Task: estimate the DD-r2SCANH with spin-orbit coupling result for monoclinic ZnMg5O6 (No. 12).
Answer: theoretical energy band gap 7.34 eV

Task: estimate the r2SCAN+rVV10 result for trigonal SnBiTe3 (No. 162).
Answer: net magnetic moment μ 0.00 μB per atom

Q: What does r2SCAN give for a (1 1 0)-oriented orthorhombic InCu5Sc12 surface (No. 71)?
A: The surface energy γ is 1.41 J m-2.

Q: What does r2SCAN+rVV10 give for monoclinic Y4CI5 (No. 12)?
A: The ΔHf is -1.32 eV atom⁻¹.

Task: estimate the r2SCAN result for orthorhombic SnHfO3 (No. 55).
Answer: shear modulus μ 61 GPa and Young modulus 152 GPa

Task: estimate the r2SCAN result for SmNiGa2 (Cmmm).
Answer: ΔHf -0.70 eV atom⁻¹

Q: What does r2SCAN+rVV10 give for orthorhombic FeMn3Ge2 (No. 72)?
A: The cell volume per atom is 14.3 A^3/atom.

Task: estimate the r2SCAN result for a dilute Bi solute in Nb18Ga11Bi (C2).
Answer: dopant solution energy 1.27 eV, dopant ΔH_sol at saturation 1.44 eV, volume change per dopant atom 11.2 Å³ and vacancy–solute binding energy Eb 1.19 eV

Q: What does HSE06, as a correction to r2SCAN+rVV10 give for a (1 0 1)-oriented orthorhombic perovskite PbBaO3 surface (remark: from the mean of two faces 1.6 eV apart; about 1.6 eV more on a face of like energy)?
A: The ionisation energy calculated with HSE06 is 5.31 eV and the HSE06 electron affinity is 4.78 eV.

Task: estimate the a fit to the RPA's screening (on r2SCAN's bands) result for orthorhombic GaZn2O2N (No. 36).
Answer: reciprocal screening length 1.40 Å⁻¹

Q: What does r2SCAN+U give for monoclinic V12PbSr3O32 (No. 12)?
A: The shear modulus μ is 36 GPa and the Young modulus is 90 GPa.

Task: estimate the r2SCAN result for He(i) in monoclinic Ti8ON3 (No. 12) (remark: in a cell of 12 atoms).
Answer: binding energy (BE) of one additional He atom -2.49 eV and volume change on inserting one He atom 3.7 Å³